Computed values

Calculations on ion-pair production in the gas phase (e + SF$_{2}$ → SF⁺ + F⁻ + e) with PBE0-D3(BJ)//ωB97X-D3(BJ) (remark: not checked against measurements) yield a thermochemical threshold energy at 0 K of 10.61 eV. Calculations on S substituting for O neighboring an interstitial H atom in α-quartz SiO$_{2}$ [P3$_{2}$21] (charge -1, C1 symmetry, local vibrational mode: the only one, mainly a stretch of Si-H) with RPBE at r2SCAN's lattice yield a harmonic wavenumber of 2187 cm-1. Calculations on the gas-phase dissociative ionization e⁻ + VO(OiPr)3 → V(OiPr)3 + O⁺ + 2 e⁻ with B2GP-PLYP-D3(BJ)//ωB97X-D3(BJ) (remark: not checked against measurements) yield a thermochemical threshold energy at 0 K of 20.70 eV. Calculations on a substrate-free Hf$_{0.5}$Zr$_{0.5}$O$_{2}$ film with a thickness of 8 cation layers, cut parallel to the (101) plane of the polar Pca21 crystal (polar axis c, Hf and Zr in alternate planes, with 2 H2O taken up on each face and 1 × (H⁺ taken off on the positive face and H⁺ added on the negative face) per 37 Å² cell) with r2SCAN+rVV10 (remark: not checked against measurements) yield a mean bond length of O bound to 2 cations (at the polarization's positive face) of 1.98 Å, a mean Bader charge of O bound to 2 cations (at the polarization's positive face) of -1.26 e, a mean bond length of O bound to 3 cations (at the polarization's positive face) of 2.11 Å, a mean Bader charge of O bound to 3 cations (at the polarization's positive face) of -1.32 e, a mean bond length of OH bound to 1 cation (at the polarization's positive face) of 1.98 Å and a mean Bader charge of OH bound to 1 cation (at the polarization's positive face) of -0.66 e. Calculations on C at a substitutional site neighboring Zn at a substitutional site in c-Si (net spin 2 μB at charge 0 and 1 μB at charge -1) with HSE (remark: the spin is unsure; from an extrapolated curve; such barriers missed their lab check, and real ones can be far lower) yield a classical capture barrier from the configuration-coordinate curves (electron capture at charge 0) of 0.51 eV and a classical capture barrier from the configuration-coordinate curves (hole capture at charge -1) of 0.10 eV. Calculations on a (110)-oriented surface of CoSi [P2$_{1}$3] (outer planes as cut: Si/CoSi/Co/Co at depths of 0.0/0.6/1.2/1.5 Å) with rev-vdW-DF2 (remark: not checked against measurements) yield a surface energy of 2.20 J/m². With B2GP-PLYP-D3(BJ)//ωB97X-D3(BJ), we obtain for the gas-phase dissociative electron attachment e⁻ + GeHMeCl → GeHCl⁻ + CH3 (remark: not checked against measurements) a thermochemical threshold energy at 0 K of 0.50 eV. Calculations on the band of the antisymmetric C-H stretch of CH3 bonded to C (2 modes per cell) at the reacting site before the step Et* + H* → C2H6 (earlier: C2H6 dissociates at a bond to H) on bare Ru(0001) surface (1.0 nm² cell) with GGA-PBEsol (remark: not checked against measurements) yield an infrared intensity (per cell, field normal to the surface) of 2.3 km/mol.